{"formula": "monoclinic ZrO2", "sg": "P2_1/c", "case": "substitutional Si on the Zr site (Si_{Zr}), charge 0, C1 symmetry, atom: the defect's Si, with 4 O as neighbours", "xc": "DFT (r2SCAN)", "remark": "the structure may be metastable in r2SCAN", "maximum eigenvalue of the atom's 3×3 on-site Hessian block (all other atoms frozen) [eV/Å²]": 41.4, "intermediate principal value of the onsite force-constant tensor Φii (all other atoms clamped) [eV/Å²]": 39.5, "on-site IFC (softest axis, other atoms fixed) [eV/Å²]": 27.2}
{"formula": "hydrogen interstitial defect in amorphous In-Ga-Zn oxide of metal composition In:Ga:Zn = 1:1:4", "case": "site-averaged (n = 4), hydroxyl O bound to 1 In and 2 Zn", "xc": "hybrid DFT (HSE06)", "remark": "a learned potential made the glass; not checked against measurements", "lowest single-hop barrier for proton transfer to another O, charge +1 [eV]": 0.51}
{"formula": "non-crystalline InGaZnO4", "case": "Zn atom (neighbours O at 1.94, 1.95, 1.95 and 2.22 Å; nearest metal In at 2.92 Å; 4.21 Å from the defect) at an O vacancy (charge +1; the missing O was bonded to 2 Ga and 2 Zn; nearest metals Ga at 1.6 Å, Zn at 1.9 Å, Zn at 2.4 Å, Ga at 2.4 Å and Zn at 3.5 Å)", "xc": "DFT (r2SCAN)", "remark": "not checked against measurements; a learned potential made the glass; the isotropic part lacks core polarization; this form is never the stable one in HSE06", "isotropic part of the ⁶⁷Zn hyperfine interaction [MHz]": 11.3, "⁶⁷Zn hyperfine principal value (smallest in magnitude) [MHz]": 10.6, "principal value of A(⁶⁷Zn) with the second-largest magnitude [MHz]": 10.7, "⁶⁷Zn hyperfine tensor eigenvalue of greatest magnitude [MHz]": 12.7}
{"formula": "amorphous multicomponent oxide with In, Ga and Zn cations in a mole ratio of 10:1:1", "case": "In atom (bonded to 5 O and 1 H; to 6 O without the defect; 2.01 Å from the defect) at an O vacancy holding one H (charge -1; as H on metal; the missing O was bonded to 3 In; nearest metals In at 2.1 Å, In at 2.2 Å, In at 2.4 Å, Ga at 2.9 Å and In at 3.5 Å)", "xc": "DFT (r2SCAN)", "remark": "such values missed their lab check, which had only other elements; a learned potential made the glass; it may ionize in a larger cell; metals trap two of the electrons, and in HSE06 such forms are almost never as stable as charge +1; includes a lasting rearrangement of the glass", "¹¹⁵In quadrupole coupling C_Q (eQV_zz/h) [MHz]": 64, "η (EFG)": 0.89}
{"formula": "amorphous HfO2 with 6.7 OH/nm²", "case": "reaction O-[C4H12NSi]* + HfCpCl3 → O-Hf(C5H5)Cl2* + [C4H12NSi]Cl (HfCpCl3 = trichloro(cyclopentadienyl)hafnium) at a full inhibitor layer of bis(dimethylamino)dimethylsilane (bound by SiMe2(NMe2)2 + H* → SiC4H12N* + C2H7N; 1.7 per nm²), less one molecule per cell,, surface cell area 1.19 nm², p = 10 Pa", "xc": "transition-state theory on optB88-vdW//r²SCAN+rVV10", "remark": "not checked against measurements; one patch of a glass that a learned potential made; with estimated vibrations", "lg(k/s⁻¹) for the reaction starting from the adsorbed state, 250 °C": -8.9}
{"formula": "pristine C54-TiSi2(001)", "case": "reaction Ru(tmm)(CO)3 → Ru(tmm)(CO)2* + CO* (Ru(tmm)(CO)3 = tricarbonyl(trimethylenemethane)ruthenium) at a full inhibitor layer of 3-hexyne (bound by hexyne → C6H9* + H*; 2.6 per nm²), 1.57 nm² periodic slab model", "xc": "rev-vdW-DF2//r²SCAN+rVV10", "remark": "not checked against measurements; the slab has a lower form", "final-state energy with products adsorbed, relative to reactants at infinite separation [eV]": 0.29}
{"formula": "cubic TiN", "sg": "Fm-3m", "case": "1/2[1-10](110) slip, 2% biaxial compressive strain in the plane", "xc": "DFT (r2SCAN)", "remark": "not checked against measurements", "γ_usf with in-plane atomic positions held fixed and relaxation along the plane normal [mJ/m²]": 1559, "u_max/u_slip on the γ-line, with relaxation only perpendicular to the slip plane": 0.5, "ideal shear strength (atoms relaxed only normal to the slip plane) [GPa]": 26.25}
{"formula": "the reaction Al(CH3CH(CH2)CH3)Cl2* → AlCl2* + CH3CH(CH2)CH3* on Al/Ni-terminated NiAl(110)", "xc": "rev-vdW-DF2", "remark": "this method puts whole depositions too far uphill", "reaction energy for separately adsorbed reactants and products [eV]": 0.55}